First-principles data

Q: What does TASK give for PdBi (P63/mmc) (remark: not checked against measurements)?
A: The ballistic conductance per unit area across the (0001) plane is 0.693 ×10¹⁵ S/m², the ballistic conductance per unit area across the (10-10) plane is 0.739 ×10¹⁵ S/m², the ballistic conductance per unit area across the (11-20) plane is 0.765 ×10¹⁵ S/m², the ballistic conductance per unit area across the (10-11) plane is 0.717 ×10¹⁵ S/m² and the mean ballistic G/A, averaged over all planes is 0.716 ×10¹⁵ S/m².

Task: estimate the transition-state theory on optB88-vdW//r2SCAN+rVV10 result for the reaction Ru(PhEt)(Et-chd) → Ru(PhEt)* + Et-chd (Ru(PhEt)(Et-chd) = (1-ethyl-1,4-cyclohexadiene)(ethylbenzene)ruthenium) at a full inhibitor layer of acetic acid (bound by AcOH + NH2* → C2H3O2* + NH3; 4.3 per nm²) on amorphous Si3N4 with 4.3×10¹⁴ cm⁻² NH2 and 4.3×10¹⁴ cm⁻² NH (in-plane cell area 1.16 nm², pressure of the gas 10 Pa) (remark: not checked against measurements; a spectator ligand has slipped on or left its metal; crowded by its periodic images; from a constrained structure, not a true saddle; its edge-sharing tetrahedra may be unusually reactive; one patch of a glass that a learned potential made; the products lie above the transition state; the separated products may be too high; the slab has a lower form; with estimated vibrations).
Answer: log10 of net reaction events per site per second at 150 °C, disregarding competing reactions -18.4, log10 of net reaction events per site per second at 250 °C, disregarding competing reactions -14.5 and log10 of net reaction events per site per second at 350 °C, disregarding competing reactions -12.0

Q: What does rev-vdW-DF2 give for the band of the symmetric N-C stretch of CH3 bonded to N (mixed with the rock of CH3 bonded to N; one mode per cell) at the reacting site after the step O-H* + Mo(NtBu)2(NMe2)2 → O-Mo(NtBu)2(NMe2)* + HNMe2 on hydroxylated (101) face of α-cristobalite SiO2 with 4.9 OH nm⁻² present as single silanols (lateral cell size 1.6 nm²) (remark: the product may have lower forms)?
A: The ⟨d⟩ of the stretching bonds is 1.458 angstrom.

Q: What does DFT (PBEsol) give for layered hexagonal GaN doped with 8.33 cat% La, held flat (epitaxially strained to the (0001) plane of the wurtzite phase at 0% biaxial strain, single Ga44La4N48 SQS) (remark: not checked against measurements)?
A: The cell length a is 3.253 angstrom and the lattice parameter c is 5.341 angstrom.

Task: estimate the PBEsol (partly with r2SCAN force constants) + T-matrix and Boltzmann transport result for a substitutional N atom in diamond (carbon) (neutral charge state with 1 unpaired electron) (remark: the same calculation in r2SCAN missed its lab check; leaves out scattering by the defect's spin or reorientation; from a small supercell, whose images affect the defect strongly).
Answer: defect concentration for a 10% reduction in lattice thermal conductivity at 300 K 6.2e+18 cm^-3 and defect concentration for a 50% reduction in lattice thermal conductivity at 300 K 9.3e+19 cm^-3

Task: estimate the detailed balance with unit sticking on RPBE//rev-vdW-DF2 result for Cl adatom on Al/Ni-terminated NiAl(110) (remark: the same calculation in rev-vdW-DF2 missed its lab check on binding energies).
Answer: log10 k_des(200 °C) in s⁻¹ -15.1, log10 k_des(300 °C) in s⁻¹ -10.0 and log10 k_des(400 °C) in s⁻¹ -6.4

Q: What does r2SCAN + Boltzmann transport with a constant relaxation time give for LaMgAg (#189) (structure optimized with r2SCAN) (remark: this method missed its lab check on Hall coefficients for a constant mean free path)?
A: The ordinary low-field Hall coefficient R_H for B ∥ a at 295 K (negative for electrons) is 1.31 ×10⁻¹⁰ m³/C, the ordinary weak-field Hall coefficient at 295 K with the field along the c axis (negative for electron-like carriers) is 9.33 ×10⁻¹⁰ m³/C and the low-field ordinary Hall constant at 295 K, averaged over field directions (positive if hole-like) is 3.98 ×10⁻¹⁰ m³/C.

Q: What does DFT (r2SCAN) give for an O atom (bonded to 1 In and 2 Zn; to 1 In and 3 Zn without the defect; 1.88 Å from the defect) at interstitial H (charge +1; as a hydroxyl; nearest metals Zn at 2.4 Å, Zn at 2.5 Å, Zn at 2.6 Å, In at 2.7 Å and Zn at 2.9 Å) in amorphous InGaZnO4 (remark: not checked against measurements; a learned potential made the glass; includes a lasting rearrangement of the glass; without the cell's charged background, about 0.2 eV higher per unit of positive charge; with the core hole its sign may differ)?
A: The O 1s binding energy shift in the initial-state approximation, relative to the O mean in the pristine film is -0.28 eV and the initial-state O 1s core-level binding energy shift relative to the same atom in the defect-free structure is -0.04 eV.

Task: estimate the DFT (PBEsol) result for Ru(0001) with one in four surface atoms substituted by Sb (remark: the added element's arrangement is assumed).
Answer: E_d − E_F (outermost-layer Ru atoms) -1.45 eV

Q: What does ωB97M-V//ωB97X-D3(BJ) give for gaseous MoCl2(PMe3) (name: dichloro(trimethylphosphine)molybdenum)?
A: The multiplicity of the electronic ground state is 5.

Q: What does DFT (r2SCAN) give for Cl substituting for Si at the coincidence interface of B20 CoSi(001) with bcc Ta(110) (one solute atom per 1.15 nm², matched at 6:15 surface cells, rotated by 1°, Ta strained by 2.7% and -3.2%) (remark: this method missed its lab check; an idealized interface, with no sites tried inside the Ta; the host has moments that may be an artifact; the interface was relaxed in a higher electronic state; the conductor would break within itself first)?
A: The Rice-Wang change in work of separation per solute atom, solute on the CoSi fracture surface (negative if embrittling) is -2.64 eV and the change in work of separation per unit area, solute on the CoSi fracture surface is -0.37 J/m2.

Q: What does LAK with a full core hole on r2SCAN geometries give for an O atom (neighbours Ga at 1.81 Å (which has 4 O), Zn at 1.93 Å (4 O), Zn at 1.98 Å (4 O)) in amorphous phase of In-Ga-Zn-O with 2:1:1 cation stoichiometry (pristine, quenched model 3, 1 eV broadening, energies calibrated against the measured ZnO peak) (remark: such values missed their lab check; a learned potential made the glass)?
A: The onset energy of the oxygen K-edge NEXAFS spectrum at the 0.25 Mb level is 532.12 eV, the O K-edge absorption centroid position in the 528–548 eV window is 538.40 eV, the energy of the 1st of 3 peaks in the oxygen K-edge X-ray absorption spectrum is 535.6 eV, the O K-edge XAS peak position (peak 2 of 3) is 540.6 eV and the hν at O K-edge XAS peak 3 of 3 is 547.1 eV.

Q: What does r2SCAN on HSE06 geometries give for vanadium at an interstitial site in diamond cubic silicon (defect charge +2, electron spin 3/2, local symmetry close to T_d)?
A: The total spin population on the Si atoms is 0.79 electrons and the total spin population on the V atoms is 2.21 electrons.

Task: estimate the PBE0-D3(BJ)//ωB97X-D3(BJ) result for dissociative electron capture by gaseous MoF2 to give MoF + F⁻ (remark: not checked against measurements).
Answer: thermochemical threshold at 0 K 1.90 eV

Q: What does LAK on r2SCAN geometries give for an In atom (neighbours O at 2.04, 2.08, 2.11 and 2.13 Å; nearest metal Ga at 3.24 Å; 5.83 Å from the defect) at an O vacancy (charge +1; the missing O was bonded to 1 In, 1 Ga and 1 Zn; nearest metals In at 2.2 Å, Ga at 2.5 Å, Zn at 2.6 Å, Zn at 2.7 Å and In at 3.4 Å) in amorphous phase of In-Ga-Zn-O with 3:2:1 cation stoichiometry (remark: a learned potential made the glass; it may ionize in a larger cell; this form is never the stable one in HSE06)?
A: The s-orbital spin population in the atom's PAW sphere is 0.006 electrons, the p component of the local spin magnetization in the PAW sphere is 0.001 electrons and the local d spin magnetization in the PAW sphere is 0.000 electrons.

Task: estimate the HISS result for one excess H2O in molecular or dissociated (2 OH) form in a-InGaZnO (In/Ga/Zn = 5/1/6) (mean over sites beside voids, Fermi level at the conduction band minimum, against water vapour) (remark: a learned potential made the glass; not checked against measurements, and a related check on crystals missed; without dispersion).
Answer: formation energy (charge 0, as two hydroxyls) -1.09 eV and formation energy (charge 0, as a whole molecule) -0.46 eV

Task: estimate the RPBE//rev-vdW-DF2 result for CH3I* dissociation to CH3* + I* on Ni-terminated δ-Ni2Si(100) (cell axes ordered b < a < c).
Answer: forward activation barrier from the adsorbed reactant 0.55 eV and apparent activation energy relative to the gas-phase reactant 0.12 eV

Q: What does binary-encounter-Bethe (BEB) theory on Hartree-Fock orbitals with an ωB97M-V threshold give for gaseous RhO(OH) (name: hydroxooxorhodium) (remark: not checked against measurements; Hartree-Fock's electronic state may differ from DFT's)?
A: The σ_ion (total, electron impact, 10 eV) is 0.0208 Å², the σ_ion (total, electron impact, 12 eV) is 0.135 Å², the σ_ion (total, electron impact, 15 eV) is 0.752 Å², the σ_ion (total, electron impact, 20 eV) is 2.24 Å², the σ_ion (total, electron impact, 30 eV) is 4.61 Å² and the σ_ion (total, electron impact, 50 eV) is 6.83 Å².

Q: What does HISS give for hydrogen interstitial defect in a-In-Zn-O, In/Zn = 1/1 (site average) (remark: a learned potential made the glass; not checked against measurements; only 6 of 28 sites gave a value; in r2SCAN it would probably ionise first at some sites; a larger cell would probably lower r2SCAN's barrier at most sites)?
A: The lowest activation energy for one-step transfer of H from metal to oxygen forming OH, charge -1 is 1.07 eV.

Q: What does rev-vdW-DF2 give for Ni/Si-terminated NiSi(111) with adsorbed SiF2CH3?
A: The minimum Si-Si bond length between adsorbate and surface is 2.36 angstrom, the carbon–hydrogen bond length in the adsorbate is 1.10 angstrom, the carbon–silicon bond length in the adsorbate is 1.86 angstrom and the silicon–fluorine bond length in the adsorbate is 1.61 angstrom.

Task: estimate the PBE0-D3(BJ)//ωB97X-D3(BJ) result for the gas-phase electron-impact dissociative ionization SeCl(SH) + e⁻ → SH⁺ + SeCl + 2e⁻ (remark: not checked against measurements).
Answer: thermochemical threshold at 0 K 12.79 eV

Q: What does CCSD(T)//PBE0-D3(BJ) give for the gas-phase reaction TiH4 + NH3 → TiH3(NH2) + H2 (remark: not checked against measurements)?
A: The heat of reaction at 298 K (ΔH, negative if exothermic) is -139.4 kJ/mol.

Q: What does RPBE//rev-vdW-DF2 give for the surface reaction CH3C(O)2CHC(CH3)O(ads) + O(ads) → CH3C(O)2CHC(CH2)O(ads) + OH(ads) on Mo(110) (remark: the barrier may be too low, as DFT didn't follow the whole path)?
A: The activation energy E_a (reference: reactants adsorbed separately) is 1.31 eV.

Q: What does DFT (LDA) give for rutile TiO2 with 1 Al for Ti and 1 Ta for Ti in 8 formula units (lowest arrangement found, (001) film at +2% biaxial strain, space group Cm, the ideal rutile cell's axes a ≤ b) (remark: the same calculation in PBEsol on the r2SCAN+rVV10 structure missed its lab check)?
A: The ion-clamped dielectric constant in the a direction is 6.28, the ε^∞_bb is 6.28 and the clamped-ion dielectric constant in the c direction is 7.52.